Computed values

| crystal | symmetry | theory | remark | net magnetization [Bohr magnetons per atom] |
|---|---|---|---|---|
| Be3 Pd1 Te4 | #131 | r2SCAN+rVV10 | - | 0.00 |
| PtTiO4 | Cmmm | r2SCAN | - | 0.00 |
| Li2 Pt1 Si1 | #216 | r2SCAN | - | 0.00 |
| Ir1 O6 Sm2 | #88 | r2SCAN | 4f moments left out | 0.00 |
| Ag1 Cl3 Ga1 Hg2 S1 | #2 | HSEsol | - | 0.00 |
| Hf3 Nd1 S6 | #63 | r2SCAN+rVV10 | 4f moments left out | 0.00 |
| Ba3LaIr | P4/mmm | r2SCAN | - | 0.04 |
| F1 O4 Sc3 | #63 | r2SCAN | - | 0.00 |
| PoO2 (polonium(IV) oxide) | #194 | r2SCAN | - | 0.00 |
| Cs2RbBa2W2O8(AsO4) | P-1 | r2SCAN0 | - | 0.00 |
| Ba2SiAs4 | I-42d | r2SCAN | - | 0.00 |
| HoPdGa | Pnma | r2SCAN | 4f moments left out | 0.00 |